{"compound": "a free-standing (001) film of 6 cation layers cut from antipolar orthorhombic (Pbca) Hf0.5Zr0.5O2", "system": "indexed on a 10.0 × 5.2 × 5.1 Å cell, Hf and Zr in alternate planes, bare, doped with 2 N for O and 1 O vacancy per 53 Å² cell, dopants in the middle layers", "method": "r²SCAN on r²SCAN+rVV10 geometries", "remark": "not checked against measurements; the doped film is only metastable; includes a lasting rearrangement of the host; includes a rearrangement of a face", "solution energy (taking up NH3 and giving off H2O) [eV per N]": 2.983, "magnitude of the change on doping in the vacuum-level step [eV]": 0.48}
{"compound": "a free-standing (010) film of 6 cation layers cut from polar orthorhombic (Pca21) ZrO2", "system": "polar axis c, 2×1 cell, bare, doped with 2 N for O and 1 O vacancy per 54 Å² cell, dopants in the middle layers", "method": "r²SCAN on r²SCAN+rVV10 geometries", "remark": "not checked against measurements; includes a rearrangement of a face", "solution energy (taking up NH3 and giving off H2O) [eV per N]": 2.635, "magnitude of the change on doping in the vacuum-level step [eV]": 0.01}